1. initially bare 4H-SiC(11-20) after adsorption of 22.4 H per nm², 1.07 nm² cell: r2SCAN+rVV10 (remark: a rebuilt layer, which a real surface needn't reach; from a provisional projection) mean ICOHP in the starting surface of the silicon–carbon back bonds that remain intact, surface Si subsequently bonded to 1 added H -8.52 eV, avg. ICOHP (Si–C back bonds, intact), after modification, surface Si bound to 1 added H -7.15 eV